OH-terminated α-cristobalite SiO2(101), 4.9 single SiOH/nm², reaction O-SiH2(NEt2)* + O3 → O-SiH(NEt2)(OOOH)* (oxidant's insertion; following O-H* + SiH2(NEt2)2 → O-SiH2(NEt2)* + HNEt2; the grafted Si is bonded to one O of the surface), 1.63 nm² surface cell by rev-vdW-DF2//r2SCAN+rVV10 (remark: not checked against measurements; a lower path may exist; one determinant describes ozone poorly) -> E_a from the adsorbed state 0.42 eV, transition-state energy relative to the separated reactants -0.07 eV, reverse barrier height E_b,rev 3.20 eV
near-interface Si dangling bond with two Si and one Ge back-bonds in the HfO2/SiO2/Si-strained Si0.75Ge0.25(001) stack, 0.4 Å into the Si0.75Ge0.25 from interface 1, the upper (001) face of Si0.75Ge0.25 against SiO2, total charge 0, reaction: Si• + HCl → Si-Cl + H by RPBE (remark: one path at one site in one model; an end point may not be fully relaxed; not checked against measurements) -> total-energy change from separated reactants to separated products 0.87 eV
cubic In2O3, aluminum-nitrogen pair (Al_In–N_O), charge 0, spin 1/2, on the In site with 6 O at a mean 2.18 Å, about C1 symmetry, nucleus: In with 1 N at 2.16 Å and 5 O at 2.16 to 2.24 Å, 2.16 Å from the atom with the most spin by DD-PBE0 on HSE06 geometries -> e²Qq/h of ¹¹⁵In -176 MHz, atomic spin population (Voronoi partitioning) -0.006 electrons
clean GaAs(111)B-2×2, reaction AsH2C(CH3)3(g) → AsHC(CH3)3* + H* (dissociative adsorption) at two atoms of one trimer (bare As and bare As), 1.66 nm² cell by transition-state theory on HSE06-D3(BJ)//r2SCAN+rVV10 (remark: r2SCAN+rVV10 missed its lab check on barriers) -> log10(k/s⁻¹) from the adsorbed state at 400 °C -1.6, log10(k/s⁻¹) from the adsorbed state at 550 °C 0.9, log10(k/s⁻¹) from the adsorbed state at 700 °C 2.7
SiHCl2–Cl bond-breaking step SiHCl3* → SiHCl2* + Cl* on Si-terminated CoSi2(111) with 6.3 CH2CHCH2 nm⁻² preadsorbed, surface cell area 1.12 nm² by harmonic transition-state theory on optB88-vdW//rev-vdW-DF2 (remark: the same calculation in rev-vdW-DF2 missed its lab check on clean surfaces' barriers; the surface itself rearranges; the layer rearranges into a higher form than its reference, and a lower one may exist; an adsorbed state may be short-lived; the search may have missed a lower arrangement of the layer; the barrier may be too low, as DFT didn't follow the whole path) -> log10 k_b (s⁻¹ per site, unit coverages) at 300 °C -7.4
interstitial H near the interface of pseudomorphic Si on Si0.75Ge0.25(001), 6.8 Å into Si from interface 1, 2 Si bonds at q = +1, 1 Si bonds at q = -1 by HISS (remark: one site in one model; shallow levels aren't counted; its depth differs with its charge) -> stable charge state at the VBM of Si0.75Ge0.25 1 e, stable charge state for the Fermi level at the Si0.75Ge0.25 conduction band minimum -1 e
bare GaN(10-10), ordered monolayer of the thiol C11H24OS (R-SH → RS* + H*, R = 11-hydroxyundecyl, H* on a surface anion) by optB88-vdW on rev-vdW-DF2 geometries (remark: this kind of calculation missed its lab check) -> surface density that minimises the energy per adsorbed molecule (2.43, 3.04 and 4.06 compared) 4.06 molecules/nm²
monolayer SnGeSeTe in the SnS structure (Ge, Se above, Sn, Te below), zero polar displacement, clamped to the polar-phase cell by r2SCAN+rVV10 (remark: not checked against measurements; the gap closes away from the polar form, so it's sensitive to the k-mesh) -> energy referenced to the polar state 441.70 meV per 4-atom cell
otherwise H-covered Si(001)-2×1, band of the antisymmetric Si-H stretch of SiH3 bonded to Si (2 modes per cell) at the reacting site after the step SiH3Cl(g) → SiH3* + Cl* (at the two atoms of one dimer (bare Si and bare Si)), 2.4 nm² cell by GGA-PBEsol (remark: not checked against measurements; the product may have lower forms; rough, from few k-points) -> IR intensity per cell summed over both in-plane directions 140 km/mol
rutile SnO2, aluminum-niobium pair (Al_Sn–Nb_Sn), charge +1, spin 1/2, about Cs symmetry, nucleus: O with 1 Al at 2.03 Å and 2 Sn at 2.22 to 2.25 Å, with the most spin by HSE -> l = 1 component of the spin population in the atom's PAW sphere 0.700 electrons
amorphous mixed oxide of indium, gallium and zinc in the atomic proportions 1:2:1, O atom (bonded to 1 In and 2 Ga; 3.63 Å from the defect) at an O vacancy holding one H (charge -1; as H on metal; the missing O was bonded to 1 In, 1 Ga and 1 Zn; nearest metals Zn at 1.7 Å, Ga at 1.9 Å, In at 2.6 Å, Ga at 3.0 Å and Ga at 3.4 Å) by HSE06 on r2SCAN geometries (remark: such values missed their lab check; a learned potential made the glass; it may ionize in a larger cell; metals trap two of the electrons, and in HSE06 such forms are almost never as stable as charge +1) -> oxygen-17 quadrupolar coupling C_Q 5.45 MHz
I-covered Ru(10-10) at a coverage of 1.1 I atoms/nm², starting from the clean surface, 0.92 nm² surface cell by r2SCAN+rVV10 (remark: r2SCAN+rVV10's magnetism here may be an artefact) -> mean net atomic charge (Bader) before modification, surface Ru that gains 1 added I neighbors -0.04 e, average Bader charge on surface Ru atoms with 1 added I, after surface modification 0.02 e, ⟨d(Ru–Ru)⟩ of the intact back bonds before modification for surface Ru bonded to 1 of the added I atoms 2.627 Å, final mean length of surviving Ru–Ru back bonds at surface Ru coordinated by 1 added I 2.647 Å
TiO2(101) (anatase, clean surface), surface Ti atom (bonded to 5 O, and to N of the adsorbate; 0.3 Å below the adsorbate-free surface's top heavy atom) beside the adsorbed product of the step Ta(NMe2)5 → Ta(NMe2)4* + NMe2*, surface coverage 0.86 nm⁻² by r2SCAN+rVV10 (remark: the product may have lower forms) -> smallest bond length d(Ti–O) 1.86 Å, d_max(Ti–O) 2.19 Å, length of the Ti-N bond to the adsorbed species 1.94 Å
non-crystalline Ga2O3, Ga atom (neighbours O at 1.90, 1.94, 1.96, 1.96 and 1.98 Å; nearest metal Ga at 2.88 Å; 2.7 Å from the defect) at an O vacancy (charge +2; the missing O was bonded to 4 Ga; nearest metals Ga at 2.0 Å, Ga at 2.1 Å, Ga at 2.5 Å, Ga at 2.7 Å and Ga at 3.1 Å) by LAK on r2SCAN geometries (remark: such values missed their lab check; a learned potential made the glass) -> ⁷¹Ga C_Q 18.1 MHz, EFG tensor asymmetry 0.03
hydroxylated monoclinic HfO2(-111), with 2.3 terminal OH, 2.3 bridging OH and 2.3 H2O per nm², reaction O-H* + BCl3 → O-BCl2* + HCl (first ligand exchange), 1.31 nm² cell by r2SCAN+rVV10 (remark: other bonds change too) -> saddle-point distance R(H···Cl) of the bond formed in the reaction 1.96 Å, saddle-point distance R(B···O) of the bond formed in the reaction 1.38 Å, TS bond length of the scissile O-H bond 1.01 Å, TS bond length of the scissile B-Cl bond 2.73 Å, lower bound for the imaginary frequency ν‡ at the saddle point 202 cm⁻¹
zinc-blende ZnS (space group F-43m), sulfur divacancy (Va_S–Va_S), charge -2, atom: Zn with 2 S at 2.41 to 2.52 Å and 2 Zn at 2.56 to 2.58 Å, 2.2 Å from the defect by HSE06 ΔSCF on r2SCAN geometries (remark: such values missed their lab check, which had only other elements) -> Zn 2p BE shift vs. pristine crystal -1.08 eV